According to optB88-vdW//rev-vdW-DF2, CHC adsorbed on Ni/Si-terminated NiSi(010) (axes b < a < c) (remark: the same calculation in rev-vdW-DF2 missed its lab check) has a formation energy relative to CH₄(g) and H₂(g) of 2.84 eV.
According to HSE06 on r2SCAN geometries, an In atom (neighbours O at 2.12, 2.19, 2.20 and 2.33 Å; nearest metal Ga at 3.12 Å; 1.99 Å from the defect) with the most spin in its sphere at an O vacancy (charge +1; the missing O was bonded to 2 In and 1 Ga; nearest metals In at 2.0 Å, In at 3.0 Å, Ga at 3.1 Å, Ga at 3.2 Å and Ga at 3.3 Å) in amorphous In-Ga oxide (In:Ga = 1:1) (remark: not checked against measurements; a learned potential made the glass; this method's Ga and In couplings were 30 to 70% too small in two measured radicals; the isotropic part lacks core polarization; this form is never the stable one in HSE06) has an a_iso(¹¹⁵In) of 7671 MHz, a smallest-magnitude eigenvalue of the In-115 hyperfine matrix of 7571 MHz, a ¹¹⁵In A-tensor principal value (middle by absolute value) of 7582 MHz and a ¹¹⁵In hyperfine coupling tensor principal component (largest in magnitude) of 7858 MHz.
At the RPBE//rev-vdW-DF2 level, the reaction CH₂C(C)CHO* + O* → CH₂C(C)CO* + OH* on the Ru(101̄5) surface shows an E_a relative to separately adsorbed reactants of 2.20 eV.
At the B3LYP-D4/C-PCM with 12 explicit outer waters level, aqueous C2H10N2²⁺ (singlet, protonated at amine N ×2; ligand, in any protonation state: ethylenediamine) (remark: a structure keeps a stray imaginary mode) shows an average hydrogen-bond number ⟨N_HB⟩ (donor: solute, acceptor: outer waters) of 5 and an average number of H-bonds accepted from outer-shell waters of 0.0.
At the transition-state theory on rev-vdW-DF2//r2SCAN+rVV10 level, the etch step (*O)SiCl3 + HCl(g) + H2O(g) → *OH + H2O(g) + SiCl4(g) (HCl breaking the last Si-O back bond, with H2O as the proton's relay; once the site has reacted with 1 HCl) on hydroxylated (0001) surface of α-quartz SiO₂ with 9.7 geminal Si-OH groups per nm² (cell area 1.44 nm²) (remark: r2SCAN+rVV10 missed its lab check on barriers; a lower adsorbed state, with the proton already passed, may exist) shows a log10 of the rate constant in s⁻¹ for reaction from the adsorbed state at 25 °C of -6.2, a log10 of the rate constant in s⁻¹ for reaction from the adsorbed state at 250 °C of 1.8 and a log10 of the rate constant in s⁻¹ for reaction from the adsorbed state at 600 °C of 6.1.
At the HISS level, H_i in a-Ga₂O₃ (180-atom model no. 7, E_F = E_CBM, chemical potential from ½H₂) (remark: a learned potential made the glass; the activation energy is too high, to judge by measurements) shows a ΔE_f(min) + ΔE_m(long-range) for charge state +1 of 1.57 eV.
At the r2SCAN on r2SCAN+rVV10 geometries level, the reaction Hf-O + HF → Hf-F + H-O of one molecule with one Hf-O bond in Hf₂Si₂O₅N₂ in the amorphous state (at one 1.89 Å bond picked as typical, with the attacked Hf bonded to 3 O and 2 N, and the leaving O to 1 Si and 1 Hf at an angle of 157° to the bond) (remark: not checked against measurements; a learned potential made the glass; the search is unsure in glasses with a metal) shows an E(pre-reaction complex) − E(empty glass) − E(free molecule) of -0.43 eV.
According to r²SCAN, a nearest-neighbor Cl_C–Hᵢ pair in 4H-silicon carbide (4H polytype, charge 0, Cs symmetry, local vibrational mode: the 2nd highest of 3, a bend or wag of H across its bond to Si) has a H→D isotope shift of the defect's harmonic vibrational frequency of -365.4 cm⁻¹ and a ratio of harmonic wavenumbers before and after replacing the H atom in the defect with deuterium of 1.348.
According to harmonic transition-state theory on r2SCAN+rVV10//rev-vdW-DF2, the reaction MoCpN(CO)2* → MoCpN(CO)* + CO* on Mo(110) (remark: the same calculation in rev-vdW-DF2 missed its lab check on barriers) has a log10 of the forward rate constant in s⁻¹ at 200 °C of 2.0, a log10 of the forward rate constant in s⁻¹ at 300 °C of 4.0, a log10 of the forward rate constant in s⁻¹ at 400 °C of 5.4 and a log10(k_rev/s⁻¹) at 300 °C, per site at unit coverages of 6.9.
According to rev-vdW-DF2, Cp adsorbed on Ir(211) has a closest C(ads)–Ir(surf) contact of 2.16 Å and a longest intra-adsorbate C-C bond length of 1.50 Å.
According to HSE06-D3//r2SCAN+rVV10, AlMe3 adsorbed on a free monolayer of WSe2 (coverage 0.66 × 10¹⁴ cm⁻², molecular state) (remark: not checked against measurements) has an adsorption energy relative to ½ Al2Me6 of -0.30 eV.
At the r2SCAN+rVV10 level, Oᵢ in ordered In₀.₇₅Al₀.₂₅As in P4̄3m (atomically ordered alloy) shows a Bader charge of the O atom in charge state 0 of -1.45 e.
According to r2SCAN+rVV10, Ni_5 supported on CH₃-passivated Si(111), every top-layer Si atom capped by a single CH₃ (lowest-energy structure found, unreacted with the surface) (remark: this method missed its lab check; an atom lies within the surface; may include a change of the surface itself; a larger cell may hold a lower, longer shape; the flat form isn't level) has a −E_form per atom of the adsorbed cluster, relative to isolated adatoms (positive = stable) of 0.01 eV and a ΔE for detaching one adatom to infinite separation on the surface of 0.42 eV.
At the LDA level, polar o-Hf₀.₅Zr₀.₅O₂ with 12.5% of the cations replaced by La and 3.12% of the O sites left vacant as compensation ((001) layer strained biaxially by 0%, random alloy modelled by a single Hf₁₄Zr₁₄La₄O₆₂ SQS, no domain walls, long axis as 1 and polarization direction as 3, fluorite taken as the nonpolar reference) (remark: not checked against measurements; the polar phase is strongly distorted) shows an elastic constant C44 of 68 GPa, an elastic constant C55 of 61 GPa and an elastic constant C66 of 79 GPa.
At the r2SCAN+rVV10 level, a C atom (bonded to 2 H, C and Ru) of intact adsorbed (2,4-dimethylpentadienyl)(ethylcyclopentadienyl)ruthenium on monoclinic HfO₂(1̄11) hydroxylated to 2.3 bridged and 2.3 terminal OH groups/nm² (at a coverage of 0.76/nm²) shows a shortest C–H bond length of 1.08 Å, a longest C–H bond length of 1.09 Å, a r(C-C) of 1.43 Å, a length of the C–Ru bond of 2.18 Å and a height z (z = 0 at the top heavy atom of the adsorbate-free surface) of 2.0 Å.
According to transition-state theory on RPBE with r2SCAN+rVV10's prefactor, one Ru adatom on the Cu(110) surface biaxially compressed by 3% (remark: not checked against measurements; the adatom is metastable, as it's lower once it enters or rearranges the surface; the prefactor is assumed, and may be tenfold off; only a scale, as the barrier is under 3 kT) has a Γ_ex per path for adatom exchange with a surface atom at 400 °C of 1.5e+11 s⁻¹.